Relaxed structures from a DFT study of K on Al's site in Ga3AlAs4 (P-43m)

They can include metastable forms and reference structures, such as a clean host or a free molecule. Learned potentials proposed many of the starting structures, and made any amorphous part.

A periodic cell (Al5As24Ga18K, charge -2), relaxed in r2SCAN with forces of up to 0.18 eV/Å left:
48
Lattice="-5.6712 -5.6712 5.6712 -5.6712 5.6712 5.6712 -5.6712 0 -11.3425" pbc="T T T"
As -7.114 1.352 -7.182
Al -5.624 0.06 -5.761
Ga -8.561 2.773 -5.796
Ga -8.457 -2.763 -5.692
K -10.901 -5.093 -5.196
As -7.001 -1.307 -4.311
As -9.955 1.391 -4.278
As -9.176 -3.518 -3.498
Ga -8.534 -0.018 -2.866
Ga -2.896 -0.009 -2.914
Ga -11.468 2.77 -2.875
Ga -5.71 2.826 -2.886
Ga -11.37 -2.766 -2.787
Ga -5.724 -2.817 -2.821
As -7.11 1.407 -1.456
As -9.973 4.195 -1.467
As -4.272 -1.435 -1.434
As -12.819 1.352 -1.401
As -9.984 -1.307 -1.335
Ga -8.502 -2.803 -0.045
Al -5.674 0.006 -0.048
Ga -8.544 2.807 -0.033
Al -11.395 0.058 0.081
As -9.932 -4.221 1.345
As -12.815 -1.465 1.362
As -7.092 -1.385 1.366
As -4.252 1.374 1.364
As -7.126 4.193 1.396
As -9.956 1.443 1.455
Ga -5.769 -2.882 2.792
Ga -2.865 -0.144 2.751
Ga -8.54 -0.031 2.817
Ga -5.669 2.765 2.798
Ga -14.136 -0.05 2.884
As -7.181 -4.3 4.12
As -4.316 -1.46 4.232
As -9.978 -1.433 4.228
As -7.121 1.369 4.228
As -4.329 4.171 4.214
As -12.696 1.367 4.339
Ga -8.523 -2.902 5.548
Al -11.324 -0.053 5.733
Al -5.694 -0.029 5.652
Ga -8.549 2.766 5.676
As -7.11 -1.465 7.022
As -7.134 4.154 7.025
As -9.938 1.355 7.115
Ga -8.553 -0.142 8.511

A periodic cell (Al5As24Ga18K), relaxed in r2SCAN with forces of up to 0.14 eV/Å left:
48
Lattice="-5.6712 -5.6712 5.6712 -5.6712 5.6712 5.6712 -5.6712 0 -11.3425" pbc="T T T"
Ga -8.524 -0.019 -8.394
As -7.04 1.422 -7.102
As -9.932 -1.428 -6.985
As -9.956 4.29 -7.004
Al -5.685 -0.036 -5.714
Ga -8.488 2.857 -5.722
Ga -8.493 -2.898 -5.58
Al -11.363 0.01 -5.618
As -9.966 -4.328 -4.306
As -9.858 1.392 -4.266
As -12.73 -1.428 -4.22
As -7.039 -1.432 -4.244
As -13.049 3.774 -3.782
Ga -2.871 -0.008 -2.969
Ga -11.225 -2.869 -2.863
Ga -14.175 -0.087 -2.759
Ga -8.453 -0.014 -2.842
Ga -11.184 2.702 -2.705
As -7.086 -4.218 -1.434
As -9.899 -1.386 -1.422
As -4.179 -1.412 -1.405
As -7.047 1.428 -1.438
As -9.854 4.265 -1.402
As -12.748 1.352 -1.341
Ga -8.492 -2.806 -0.031
Al -11.314 -0.04 0.047
Al -5.617 0.044 -0.047
K -1.044 0.026 -0.031
Ga -8.461 2.826 0.002
As -9.96 -4.237 1.335
As -7.05 -1.357 1.346
As -12.748 -1.432 1.431
As -9.884 1.418 1.413
As -4.174 1.392 1.392
As -7.037 4.222 1.424
Ga -5.525 -2.739 2.74
Ga -11.321 -2.819 2.82
Ga -8.458 0.022 2.824
Ga -14.173 0.053 2.787
Ga -11.289 2.831 2.837
Ga -5.527 2.857 2.862
As -7.462 -3.741 3.734
As -9.963 -1.324 4.235
As -7.022 1.419 4.235
Ga -8.555 -2.696 5.673
Al -11.414 0.025 5.66
Ga -8.513 2.71 5.675
As -9.925 1.326 7.099

A periodic cell (Al5As24Ga18K, atomic moments summing to 1.1 μB), relaxed in r2SCAN with forces of up to 0.14 eV/Å left:
48
Lattice="-5.6712 -5.6712 5.6712 -5.6712 5.6712 5.6712 -5.6712 0 -11.3425" pbc="T T T"
Ga -8.547 -0.004 -8.388
As -7.036 1.421 -7.119
As -9.936 -1.43 -6.982
As -9.941 4.27 -7.011
Al -5.677 -0.024 -5.719
Ga -8.479 2.845 -5.73
Ga -8.482 -2.887 -5.584
Al -11.365 0.003 -5.619
As -9.935 -4.303 -4.289
As -9.854 1.391 -4.273
As -12.734 -1.428 -4.215
As -7.031 -1.421 -4.249
As -13.092 3.742 -3.749
Ga -2.876 -0.015 -2.968
Ga -11.223 -2.858 -2.862
Ga -14.173 -0.088 -2.757
Ga -8.455 -0.015 -2.843
Ga -11.172 2.7 -2.71
As -7.076 -4.218 -1.43
As -9.903 -1.379 -1.416
As -4.185 -1.411 -1.407
As -12.741 1.363 -1.353
As -7.049 1.434 -1.448
As -9.85 4.267 -1.405
Al -5.631 0.04 -0.06
Ga -8.49 -2.803 -0.034
Al -11.319 -0.029 0.047
K -0.939 0.024 0.002
Ga -8.463 2.824 0.001
As -9.96 -4.232 1.33
As -7.051 -1.351 1.345
As -12.755 -1.426 1.419
As -9.886 1.416 1.413
As -4.189 1.386 1.385
As -7.039 4.216 1.425
Ga -5.534 -2.727 2.732
Ga -11.33 -2.817 2.807
Ga -8.463 0.018 2.826
Ga -14.166 0.055 2.795
Ga -11.287 2.832 2.832
Ga -5.531 2.848 2.863
As -7.477 -3.739 3.743
As -9.974 -1.333 4.229
As -7.028 1.416 4.24
Ga -8.565 -2.698 5.686
Al -11.411 0.02 5.664
Ga -8.532 2.703 5.671
As -9.939 1.314 7.109

A periodic cell (Al5As24Ga18K, charge +2, atomic moments summing to 1.1 μB), relaxed in r2SCAN:
48
Lattice="-5.6712 -5.6712 5.6712 -5.6712 5.6712 5.6712 -5.6712 0 -11.3425" pbc="T T T"
Ga -8.593 -0.094 -8.262
As -7.029 1.387 -7.132
As -9.95 4.293 -6.949
Ga -8.422 2.86 -5.758
Al -5.639 -0.01 -5.713
Ga -8.544 -2.785 -5.617
As -9.849 -4.275 -4.255
As -6.991 -1.441 -4.274
As -9.752 1.336 -4.338
As -13.049 3.445 -3.447
Ga -11.331 -2.855 -2.912
Ga -8.379 -0.039 -2.863
Ga -2.858 -0.047 -2.916
Ga -10.803 2.889 -2.897
As -12.95 1.617 -1.643
As -7.073 -4.182 -1.461
As -9.896 -1.399 -1.512
As -7.011 1.462 -1.496
As -4.153 -1.428 -1.332
As -9.725 4.317 -1.35
Al -11.262 0.1 -0.14
Al -5.625 0.068 -0.051
Ga -8.505 -2.799 -0.038
Ga -8.391 2.793 0.017
K -1.06 -0.139 0.295
As -9.918 -4.247 1.348
As -12.689 -1.338 1.281
As -7.085 -1.324 1.319
As -9.887 1.435 1.37
As -7.031 4.211 1.441
As -4.178 1.356 1.463
Ga -11.291 -2.771 2.739
Ga -5.643 -2.715 2.724
Ga -14.068 0.017 2.779
Ga -8.49 0.009 2.814
Ga -11.243 2.846 2.843
Ga -5.584 2.855 2.906
As -7.403 -3.869 3.88
As -9.967 -1.349 4.224
As -7.081 1.428 4.251
As -4.411 -1.425 4.398
Al -11.46 -0.017 5.616
Ga -8.591 -2.741 5.698
Al -5.768 0.05 5.75
Ga -8.573 2.605 5.767
As -7.146 -1.4 7.127
As -10.086 1.301 7.099
Ga -8.655 -0.079 8.525

A periodic cell (Al5As24Ga18K, charge +4), relaxed in r2SCAN:
48
Lattice="-5.6712 -5.6712 5.6712 -5.6712 5.6712 5.6712 -5.6712 0 -11.3425" pbc="T T T"
Ga -8.552 -0.163 -8.232
As -6.969 1.354 -7.041
As -9.979 4.278 -6.952
Ga -8.452 2.851 -5.777
Ga -8.501 -2.755 -5.695
Al -5.48 0.02 -5.566
As -6.963 -1.41 -4.278
As -9.77 1.339 -4.338
As -9.603 -4.051 -3.972
As -13.026 3.492 -3.524
Ga -8.383 -0.029 -2.892
Ga -10.814 2.899 -2.891
Ga -11.382 -2.814 -2.841
Ga -2.701 -0.54 -2.767
As -12.979 1.593 -1.715
As -7.153 -4.132 -1.469
As -9.926 -1.319 -1.502
As -6.983 1.449 -1.542
As -4.25 -1.57 -1.277
As -9.71 4.29 -1.299
Al -11.318 0.187 -0.176
Ga -8.49 -2.659 -0.059
Al -5.581 0.101 -0.068
Ga -8.381 2.704 -0.015
K -0.881 0.273 0.333
As -12.69 -1.338 1.222
As -7.074 -1.227 1.292
As -9.907 1.434 1.353
As -6.933 4.058 1.361
As -4.108 1.305 1.469
As -9.651 -4.034 1.621
Ga -5.785 -2.748 2.662
Ga -11.338 -2.661 2.781
Ga -14.049 -0.122 2.799
Ga -8.511 0.041 2.806
Ga -11.287 2.805 2.81
Ga -5.521 2.769 2.928
As -7.838 -3.961 3.501
As -10.03 -1.237 4.231
As -7.085 1.405 4.254
As -4.49 -1.493 4.373
Ga -8.729 -2.755 5.59
Al -11.519 0.037 5.633
Al -5.771 0.032 5.752
Ga -8.565 2.565 5.788
As -7.168 -1.487 7.041
As -10.119 1.295 7.124
Ga -8.687 -0.155 8.48

A periodic cell (Al5As24Ga18K, charge -1, atomic moments summing to 0.6 μB), relaxed in r2SCAN with forces of up to 0.22 eV/Å left:
48
Lattice="-5.6712 -5.6712 5.6712 -5.6712 5.6712 5.6712 -5.6712 0 -11.3425" pbc="T T T"
As -7.104 1.352 -7.161
Ga -8.568 2.787 -5.794
Ga -8.396 -2.72 -5.71
Al -5.621 0.06 -5.737
K -10.939 -5.152 -5.229
As -6.996 -1.312 -4.267
As -9.95 1.402 -4.275
As -9.29 -3.646 -3.604
Ga -8.52 0.027 -2.859
Ga -2.879 0.003 -2.902
Ga -11.463 2.776 -2.875
Ga -5.696 2.835 -2.871
Ga -5.662 -2.807 -2.821
Ga -11.396 -2.717 -2.728
As -9.977 4.203 -1.452
As -4.246 -1.426 -1.427
As -12.813 1.346 -1.4
As -7.096 1.423 -1.444
As -9.938 -1.307 -1.336
Al -5.666 0.004 -0.051
Ga -8.489 -2.791 0.001
Ga -8.534 2.815 -0.026
Al -11.38 0.051 0.076
As -9.931 -4.216 1.358
As -12.804 -1.461 1.363
As -7.077 -1.371 1.384
As -9.941 1.436 1.443
As -4.252 1.37 1.365
As -7.126 4.211 1.393
Ga -5.763 -2.877 2.805
Ga -2.864 -0.132 2.762
Ga -8.529 -0.024 2.829
Ga -5.67 2.765 2.781
Ga -14.095 -0.087 2.927
As -7.184 -4.275 4.131
As -9.977 -1.413 4.233
As -7.113 1.378 4.227
As -4.326 4.163 4.197
As -4.311 -1.459 4.253
As -12.706 1.424 4.316
Ga -8.532 -2.892 5.559
Al -11.339 -0.035 5.721
Al -5.69 -0.016 5.657
Ga -8.549 2.757 5.679
As -7.1 -1.461 7.027
As -7.155 4.141 7.045
As -9.947 1.362 7.116
Ga -8.56 -0.137 8.509

A periodic cell (Al5As24Ga18K, charge +1, atomic moments summing to 0.5 μB), relaxed in r2SCAN with forces of up to 0.11 eV/Å left:
48
Lattice="-5.6712 -5.6712 5.6712 -5.6712 5.6712 5.6712 -5.6712 0 -11.3425" pbc="T T T"
Ga -8.56 -0.089 -8.245
As -6.995 1.408 -7.133
As -10.061 -1.419 -6.935
As -10.018 4.263 -6.948
Ga -8.431 2.871 -5.796
Al -5.637 -0.015 -5.714
Ga -8.59 -2.817 -5.544
As -9.998 -4.321 -4.333
As -6.991 -1.443 -4.271
As -9.745 1.338 -4.345
As -12.808 -1.402 -4.186
As -13.043 3.427 -3.428
Ga -11.247 -2.837 -2.906
Ga -8.375 -0.031 -2.86
Ga -2.84 -0.044 -2.915
Ga -10.796 2.884 -2.895
As -12.982 1.616 -1.614
As -7.073 -4.184 -1.463
As -9.893 -1.36 -1.482
As -7 1.468 -1.498
As -9.712 4.334 -1.365
As -4.142 -1.436 -1.333
Al -11.272 0.117 -0.126
Al -5.612 0.061 -0.062
Ga -8.496 -2.786 -0.041
Ga -8.393 2.805 0.008
K -1.111 -0.191 0.258
As -9.911 -4.241 1.347
As -12.723 -1.309 1.285
As -7.074 -1.319 1.322
As -4.152 1.325 1.445
As -9.882 1.443 1.376
As -7.02 4.199 1.437
Ga -11.302 -2.75 2.722
Ga -5.62 -2.706 2.725
Ga -14.135 0.118 2.733
Ga -8.485 0.012 2.818
Ga -11.242 2.847 2.846
Ga -5.532 2.824 2.881
As -7.379 -3.862 3.881
As -9.964 -1.35 4.227
As -7.065 1.421 4.244
Al -11.464 -0.01 5.616
Ga -8.571 -2.741 5.704
Al -5.771 0.037 5.759
Ga -8.56 2.584 5.771
As -10.078 1.289 7.107
Ga -8.677 -0.116 8.553

A periodic cell (Al5As24Ga18K, charge +1, atomic moments summing to 1.6 μB), relaxed in r2SCAN:
48
Lattice="-5.6712 -5.6712 5.6712 -5.6712 5.6712 5.6712 -5.6712 0 -11.3425" pbc="T T T"
K -6.203 0.471 -10.794
As -7.09 1.393 -7.145
Ga -8.548 2.854 -5.765
Ga -8.383 -2.785 -5.741
Al -5.653 0.017 -5.737
As -7.009 -1.383 -4.278
As -9.883 1.38 -4.301
As -9.514 -3.941 -3.939
Ga -2.885 -0.092 -2.967
Ga -8.474 -0.012 -2.874
Ga -5.66 2.812 -2.88
Ga -11.332 -2.762 -2.776
Ga -14.233 -0.11 -2.77
Ga -11.249 2.698 -2.791
As -7.07 1.414 -1.464
As -9.895 -1.36 -1.391
As -4.242 -1.425 -1.431
As -12.747 1.327 -1.406
As -9.912 4.23 -1.437
Al -5.658 0.025 -0.051
Ga -8.485 -2.832 -0.035
Ga -8.492 2.8 -0.031
Al -11.326 -0.006 0.055
As -9.928 -4.249 1.338
As -7.07 -1.385 1.345
As -12.746 -1.474 1.371
As -9.899 1.416 1.414
As -4.238 1.396 1.393
As -7.064 4.187 1.388
Ga -5.607 -2.798 2.715
Ga -8.48 -0.011 2.806
Ga -11.313 2.827 2.815
Ga -14.069 -0.095 2.871
Ga -2.936 -0.045 2.899
Ga -5.589 2.865 2.865
As -7.402 -3.96 3.844
As -9.968 -1.379 4.2
As -7.05 1.389 4.207
As -4.323 -1.459 4.314
As -12.718 1.423 4.259
As -4.367 4.325 4.363
Ga -8.585 -2.77 5.643
Ga -8.562 2.701 5.578
Al -11.373 -0.024 5.672
Al -5.716 -0.006 5.705
As -7.108 -1.443 7.092
As -9.927 1.323 7.086
As -7.432 3.789 7.425

A periodic cell (Al5As24Ga18K, charge +3, atomic moments summing to 0.5 μB), relaxed in r2SCAN:
48
Lattice="-5.6712 -5.6712 5.6712 -5.6712 5.6712 5.6712 -5.6712 0 -11.3425" pbc="T T T"
Ga -8.543 -0.145 -8.223
As -6.959 1.37 -7.034
As -9.996 4.301 -6.911
Ga -8.444 2.863 -5.772
Ga -8.517 -2.773 -5.692
Al -5.499 -0.01 -5.572
As -6.977 -1.444 -4.271
As -9.755 1.342 -4.336
As -9.748 -4.158 -4.146
As -13.016 3.49 -3.507
Ga -11.368 -2.836 -2.883
Ga -8.38 -0.036 -2.889
Ga -10.805 2.894 -2.88
Ga -2.701 -0.522 -2.784
As -12.954 1.596 -1.708
As -9.933 -1.35 -1.531
As -6.979 1.449 -1.544
As -7.128 -4.169 -1.432
As -4.235 -1.56 -1.275
As -9.69 4.308 -1.318
Al -11.292 0.145 -0.159
Ga -8.472 -2.655 -0.079
Al -5.577 0.108 -0.062
Ga -8.382 2.717 -0.023
K -1.007 0.186 0.275
As -12.712 -1.313 1.25
As -7.069 -1.225 1.292
As -9.9 1.435 1.362
As -6.925 4.055 1.364
As -4.114 1.321 1.474
As -9.661 -4.017 1.604
Ga -5.77 -2.741 2.663
Ga -11.342 -2.644 2.781
Ga -14.054 -0.009 2.803
Ga -8.493 0.05 2.813
Ga -11.295 2.785 2.835
Ga -5.5 2.79 2.948
As -7.842 -3.942 3.486
As -10.025 -1.228 4.239
As -7.069 1.415 4.267
As -4.473 -1.475 4.368
Ga -8.725 -2.745 5.592
Al -11.494 0.051 5.663
Al -5.762 0.026 5.759
Ga -8.56 2.562 5.8
As -7.174 -1.474 7.049
As -10.095 1.289 7.152
Ga -8.675 -0.161 8.509

A periodic cell (Al5As24Ga18K, charge +1, atomic moments summing to 1.6 μB), relaxed in r2SCAN with forces of up to 0.15 eV/Å left:
48
Lattice="-5.6712 -5.6712 5.6712 -5.6712 5.6712 5.6712 -5.6712 0 -11.3425" pbc="T T T"
Ga -8.498 0.051 -8.455
As -9.876 -1.41 -7.062
As -6.961 1.403 -7.14
Al -11.286 0.026 -5.701
Al -5.628 -0.041 -5.713
Ga -8.496 -2.876 -5.613
Ga -8.334 2.758 -5.63
As -9.971 -4.345 -4.376
As -12.653 -1.408 -4.298
As -7.038 -1.416 -4.274
As -9.858 1.411 -4.274
As -13.008 3.91 -3.882
Ga -2.882 0.027 -2.956
Ga -11.197 -2.864 -2.915
Ga -8.447 -0.009 -2.853
Ga -14.022 0.057 -2.903
Ga -11.192 2.772 -2.747
As -15.158 -1.727 -1.727
As -7.045 1.444 -1.458
As -7.077 -4.226 -1.446
As -9.89 -1.393 -1.449
As -4.191 -1.409 -1.447
As -12.706 1.418 -1.373
As -9.822 4.277 -1.427
Al -5.637 0.017 -0.091
Ga -8.48 -2.801 -0.048
Al -11.294 -0.02 0
Ga -8.456 2.829 -0.01
As -9.945 -4.21 1.33
As -7.064 -1.34 1.343
As -4.188 1.377 1.328
As -12.712 -1.388 1.424
As -9.891 1.428 1.394
As -7.046 4.265 1.406
Ga -5.569 -2.698 2.731
Ga -5.607 2.785 2.739
Ga -11.314 -2.806 2.816
Ga -8.472 0.043 2.815
Ga -14.181 0.076 2.762
Ga -11.306 2.835 2.814
As -7.391 -3.813 3.871
As -9.941 -1.333 4.227
As -7.024 1.446 4.233
K -6.164 5.233 5.171
Al -11.373 0.033 5.644
Ga -8.543 -2.694 5.687
Ga -8.526 2.769 5.65
As -9.933 1.378 7.086

A periodic cell (Al5As24Ga18K, charge -1, atomic moments summing to 0.6 μB), relaxed in r2SCAN:
48
Lattice="-5.6712 -5.6712 5.6712 -5.6712 5.6712 5.6712 -5.6712 0 -11.3425" pbc="T T T"
Ga -8.482 -0.119 -8.476
As -7.075 1.378 -7.124
As -9.927 -1.446 -7.02
As -9.929 4.222 -7.033
Al -11.347 -0.017 -5.651
Al -5.691 -0.04 -5.738
Ga -8.51 2.797 -5.722
Ga -8.503 -2.899 -5.579
As -4.322 1.426 -4.354
As -9.929 -4.307 -4.261
As -7.046 -1.423 -4.251
As -12.727 -1.449 -4.249
As -9.908 1.386 -4.245
As -12.807 3.985 -4.024
Ga -2.923 -0.04 -2.973
Ga -8.495 -0.031 -2.85
Ga -11.254 -2.889 -2.849
Ga -14.182 -0.127 -2.775
Ga -11.326 2.681 -2.711
As -7.078 1.421 -1.455
As -7.103 -4.239 -1.41
As -4.19 -1.453 -1.396
As -9.946 -1.387 -1.403
As -9.896 4.214 -1.419
As -12.783 1.314 -1.329
K -0.774 0.265 -0.268
Al -5.635 0.031 -0.085
Ga -8.516 -2.803 -0.032
Ga -8.488 2.817 0.004
Al -11.356 -0.043 0.066
As -7.065 -1.336 1.331
As -12.797 -1.45 1.428
As -4.197 1.342 1.378
As -9.91 1.405 1.427
As -7.053 4.197 1.436
Ga -5.572 -2.74 2.732
Ga -11.359 -2.823 2.807
Ga -14.203 0.027 2.818
Ga -8.481 0.012 2.84
Ga -11.316 2.824 2.846
Ga -5.534 2.802 2.86
As -7.636 -3.649 3.621
As -10.016 -1.327 4.246
As -7.05 1.409 4.25
Ga -8.606 -2.711 5.684
Al -11.42 0.032 5.698
Ga -8.471 2.749 5.762
As -9.931 1.328 7.118

A periodic cell (Al5As24Ga18K, charge -1, atomic moments summing to 0.6 μB), relaxed in r2SCAN with forces of up to 0.19 eV/Å left:
48
Lattice="-5.6712 -5.6712 5.6712 -5.6712 5.6712 5.6712 -5.6712 0 -11.3425" pbc="T T T"
Ga -8.487 -0.092 -8.437
As -7.098 1.416 -7.072
As -9.937 -1.41 -6.967
As -9.944 4.265 -6.975
Al -5.705 0.005 -5.683
Ga -8.512 2.846 -5.661
Al -11.354 0.025 -5.596
Ga -8.496 -2.851 -5.534
As -9.894 -4.256 -4.173
As -12.734 -1.414 -4.196
As -7.048 -1.388 -4.194
As -9.901 1.419 -4.195
As -12.776 4.055 -4.017
Ga -2.922 -0.022 -2.905
Ga -11.263 -2.852 -2.784
Ga -5.643 -2.805 -2.765
Ga -8.489 0.012 -2.796
Ga -14.183 -0.081 -2.715
Ga -11.32 2.731 -2.679
As -7.108 -4.188 -1.355
As -9.94 -1.349 -1.359
As -7.081 1.462 -1.393
As -9.907 4.251 -1.353
As -4.2 -1.414 -1.327
As -12.773 1.367 -1.286
K -0.749 0.409 -0.205
Ga -8.52 -2.76 0.03
Al -5.637 0.08 -0.023
Al -11.355 -0.002 0.107
Ga -8.494 2.855 0.063
As -9.992 -4.212 1.379
As -7.063 -1.298 1.383
As -4.197 1.393 1.442
As -12.786 -1.406 1.484
As -9.923 1.445 1.475
As -7.053 4.24 1.484
Ga -5.586 -2.711 2.788
Ga -11.36 -2.79 2.864
Ga -14.188 0.049 2.898
Ga -8.491 0.049 2.881
Ga -5.555 2.841 2.918
As -7.682 -3.599 3.643
As -10.026 -1.277 4.293
As -7.067 1.436 4.303
Ga -8.623 -2.664 5.732
Al -11.425 0.082 5.749
Ga -8.471 2.79 5.812
As -9.932 1.366 7.172

A periodic cell (Al5As24Ga18K, charge -2), relaxed in r2SCAN with forces of up to 0.22 eV/Å left:
48
Lattice="-5.6712 -5.6712 5.6712 -5.6712 5.6712 5.6712 -5.6712 0 -11.3425" pbc="T T T"
K -6.178 -0.362 -10.676
As -7.053 1.431 -7.186
Al -5.65 0.042 -5.754
Ga -8.517 2.852 -5.812
Ga -8.449 -2.759 -5.717
As -9.807 -4.113 -4.305
As -7.031 -1.346 -4.311
As -9.923 1.435 -4.31
Ga -11.26 -2.79 -2.914
Ga -5.656 -2.801 -2.884
Ga -8.506 0.024 -2.896
Ga -2.811 0.084 -2.909
Ga -11.352 2.745 -2.8
As -4.24 -1.372 -1.487
As -7.086 1.432 -1.468
As -9.922 4.289 -1.496
As -9.91 -1.369 -1.437
As -12.747 1.319 -1.357
Ga -8.475 -2.8 -0.065
Al -5.665 0.018 -0.062
Ga -8.539 2.847 -0.072
Al -11.346 -0.059 0.044
As -9.918 -4.217 1.323
As -4.234 1.427 1.319
As -12.791 -1.45 1.399
As -7.07 -1.38 1.354
As -9.935 1.426 1.373
As -7.13 4.223 1.369
Ga -11.34 -2.839 2.776
Ga -5.684 -2.827 2.789
Ga -8.5 0.02 2.784
Ga -14.166 0.104 2.76
Ga -5.604 2.849 2.775
Ga -2.949 0.011 2.876
As -7.067 -4.229 4.159
As -9.946 -1.397 4.184
As -12.722 1.435 4.22
As -7.088 1.442 4.196
As -4.311 4.26 4.233
As -4.367 -1.371 4.322
Ga -8.469 -2.824 5.538
Al -11.405 -0.062 5.625
Ga -8.585 2.776 5.606
Al -5.766 0.033 5.708
As -10.017 1.327 7.026
As -7.138 -1.407 7.081
As -7.868 3.495 7.796
Ga -8.572 -0.039 8.518

A periodic cell (Al5As24Ga18K, atomic moments summing to 1.1 μB), relaxed in r2SCAN with forces of up to 0.12 eV/Å left:
48
Lattice="-5.6712 -5.6712 5.6712 -5.6712 5.6712 5.6712 -5.6712 0 -11.3425" pbc="T T T"
As -9.945 -1.48 -7.063
As -7.119 1.347 -7.126
Ga -8.385 -2.801 -5.688
Al -5.654 0.004 -5.735
Ga -8.553 2.789 -5.742
As -9.925 1.373 -4.261
As -4.274 1.405 -4.315
As -7.006 -1.381 -4.248
As -9.425 -3.883 -3.745
Ga -2.931 -0.16 -2.941
Ga -8.51 -0.025 -2.856
Ga -11.406 2.777 -2.876
Ga -5.683 2.812 -2.869
Ga -14.202 -0.149 -2.785
Ga -11.371 -2.796 -2.721
As -7.093 1.405 -1.456
As -4.248 -1.478 -1.374
As -9.934 -1.358 -1.354
As -12.767 1.346 -1.416
As -9.954 4.167 -1.417
Al -5.657 0.027 -0.06
Ga -8.505 -2.822 -0.004
Ga -8.507 2.783 -0.003
Al -11.356 0.026 0.063
As -12.766 -1.479 1.374
As -7.079 -1.361 1.353
As -4.248 1.351 1.419
As -7.064 4.172 1.411
As -9.919 1.406 1.454
Ga -5.641 -2.801 2.72
Ga -2.815 -0.151 2.783
Ga -14.091 -0.163 2.932
Ga -8.502 -0.024 2.852
Ga -11.331 2.814 2.865
Ga -5.612 2.791 2.876
As -7.586 -3.886 3.742
As -10.008 -1.38 4.242
As -12.741 1.404 4.307
As -7.085 1.374 4.257
As -4.311 4.232 4.308
K -5.688 -4.768 5.688
Ga -8.632 -2.799 5.682
Al -11.363 0.003 5.729
Al -5.672 -0.03 5.671
Ga -8.464 2.782 5.735
As -7.04 4.215 7.041
As -7.07 -1.48 7.061
As -9.898 1.345 7.121

A periodic cell (Al5As24Ga18K), relaxed in r2SCAN with forces of up to 0.12 eV/Å left:
48
Lattice="-5.6712 -5.6712 5.6712 -5.6712 5.6712 5.6712 -5.6712 0 -11.3425" pbc="T T T"
As -9.943 -1.497 -7.062
As -7.12 1.354 -7.113
K -11.35 -4.68 -5.656
Ga -8.386 -2.814 -5.662
Al -5.649 0.008 -5.726
Ga -8.566 2.795 -5.74
As -9.933 1.37 -4.264
As -12.691 4.237 -4.313
As -7.006 -1.378 -4.241
As -9.456 -3.938 -3.768
Ga -2.924 -0.154 -2.942
Ga -8.51 -0.017 -2.86
Ga -11.409 2.78 -2.877
Ga -5.682 2.812 -2.87
Ga -14.207 -0.155 -2.796
Ga -11.356 -2.815 -2.726
As -7.089 1.403 -1.451
As -7.067 -4.244 -1.362
As -4.245 -1.473 -1.381
As -9.928 -1.356 -1.364
As -12.772 1.349 -1.42
As -9.952 4.169 -1.408
Al -5.653 0.022 -0.054
Ga -8.503 -2.81 -0.005
Ga -8.506 2.78 -0.004
Al -11.361 0.022 0.056
As -9.947 -4.243 1.343
As -12.769 -1.475 1.38
As -7.084 -1.362 1.367
As -9.922 1.405 1.448
As -4.246 1.353 1.424
As -7.068 4.174 1.404
Ga -5.658 -2.826 2.732
Ga -2.81 -0.16 2.791
Ga -14.1 -0.163 2.932
Ga -8.502 -0.018 2.856
Ga -11.328 2.819 2.861
Ga -5.611 2.792 2.876
As -7.553 -3.946 3.777
As -10.008 -1.378 4.234
As -7.082 1.372 4.261
As -4.327 4.249 4.317
Ga -8.63 -2.815 5.658
Al -11.369 0.005 5.718
Al -5.673 -0.046 5.67
Ga -8.452 2.791 5.738
As -7.073 -1.496 7.06
As -9.9 1.352 7.107
